Formula; Space group; System; Functional; Remark; Result
HgNiF6; R-3; -; r2SCAN+rVV10; doubtful; hole mass (harmonic mean over directions) 3.410 m_e
RbO2Cl; Cmcm; biaxial ε∥ = -1%, (001) plane; r2SCAN+D4; without LO-TO splitting; highest zone-center phonon 831 cm-1